Simulation summary

Ce4OsIr (C2/c)
functional: r²SCAN+rVV10
remark: the magnetic order is undecided
magnetization M: 0.59 μB/atom

La₂MgRh₄Ge₃ (1 1 2) surface (P4̄m2)
functional: r2SCAN
surface energy σ: 1.19 J/m²

USb₂O₆ (C2/m), wavelength: 589
functional: HSE06 with independent particles, at 589 nm
index of refraction at λ = 589 nm (HSE06, if hν is below the direct bandgap): 2.23
589 nm birefringence with the HSE06 hybrid functional (if the photon energy is less than the direct gap): 0.124

Cr₈Rh (I4/mmm)
functional: r2SCAN
mass density: 7.25 g/cm^3
energy relative to the most stable decomposition products: 54 meV per atom
crystal binding energy relative to isolated atoms: 3.68 eV/atom
density of states at the Fermi level: 0.64 per eV per atom

Y3Al3Cr2O12 (Ia-3d)
functional: r2SCAN
remark: the magnetic order is undecided
largest atom-resolved magnetic moment: 2.45 Bohr magnetons
μ_0M_s: 0.31 T
ferromagnetic stabilization energy relative to the lowest competing magnetic order: 0.0 meV per magnetic atom

BaNi2Si (Pmmn)
functional: r2SCAN
B_0: 70 GPa

sulvanite Cu3NbTe4 (P-43m), temperature: 300
functional: Boltzmann equation in PET-MAD, on a structure that the potential relaxed and DFT didn't
MLIP-BTE ⟨κ_lat⟩ at 300 K: 6.22 W/(m·K)
maximum directional lattice thermal conductivity κ_lat at T = 300 K (BTE with MLIP force constants): 6.22 W/(m·K)
smallest eigenvalue of κ_lat (ML potential, phonon BTE, T = 300 K): 6.22 W/(m·K)
ratio of maximum to minimum directional lattice thermal conductivity at 300 K from the Boltzmann transport equation with a machine learning interatomic potential: 1.00
Tr(κ_L)/3 of the isotope-pure crystal at 300 K from the phonon Boltzmann equation with an ML interatomic potential: 6.34 W/(m·K)
mean ratio of phonon linewidth to phonon frequency at 300 K from the Boltzmann equation with MLIP force constants: 1.15 %

Nb3C2 (R-3m)
functional: r2SCAN
mass density: 7.74 g/cm^3
energy relative to the most stable decomposition products: 15 meV per atom
crystal binding energy relative to isolated atoms: 7.53 eV/atom
density of states at the Fermi level: 0.34 per eV per atom

ordered SrSe₀.₇₅S₀.₂₅ (R3̄m)
functional: r²SCAN+rVV10
cell volume per atom: 29.6 Å^3/atom

Sc₃Zr₄N₈ (C2/m)
functional: r2SCAN
magnetization M: 0.00 μB/atom

La₂AlSb₄ (P4̄m2)
functional: r²SCAN+rVV10
shear modulus: 34 GPa
Young's modulus of elasticity: 86 GPa

YTa₃N₆ (Ia3̄)
functional: PBEsol
mass density: 9.71 g/cm^3
energy relative to the most stable decomposition products: 72 meV per atom
density of states at the Fermi level: 0.02 per eV per atom

NaTbSe2 (I41/amd)
functional: HSE06
remark: 4f levels left out
calculated smallest valence-to-conduction band separation at the same k-point: 2.42 eV

Ba₄Mn₃O₁₀ (Cmce)
functional: r²SCAN+U
degree of elongation of the equilibrium particle shape: 1.03
equilibrium crystal shape (ECS) flatness: 1.211
percentage area of the main crystallographic form in the equilibrium habit: 42 %
mean specific surface energy of the Wulff polyhedron: 0.86 J/m²
energy of formation of a 5 nm nanocrystal: -2.505 eV/atom
particle sphericity from the Wulff construction: 0.89

Y₂Te₃ (Fddd)
functional: HSE06
calculated smallest valence-to-conduction band separation at the same k-point: 1.17 eV
calculated band-gap energy (incl. SOC): 0.85 eV

4H-ZnS (P6₃mc)
functional: r²SCAN+rVV10
mass density: 4.18 g/cm^3
energy relative to the most stable decomposition products: -569 meV per atom
crystal binding energy relative to isolated atoms: 3.35 eV/atom
observed: ZnS (phase not stated): density = 4.04 g/cm³, cohesive energy = 147 kcal/mol